DFT-r2SCAN run on ordered Ga0.5Al0.5Sb (P-4m2, tetragonal) finished: calculated Eg (direct) = 0.861 eV
DFT-PBEsol run on ordered Mg0.75Zn0.25O (Pmm2, orthorhombic), -1.5% (010) biaxial strain finished: calculated Eg (direct) = 2.853 eV
DFT-HSE06 run on ordered In0.25Ga0.5Al0.25As (Cm, monoclinic), uniaxial [001] strain of +0.75% finished: calculated Eg (direct) = 1.487 eV
HSE06@PBE run on BN (boron nitride), 2D slab finished: calculated Eg (direct) = 6.117 eV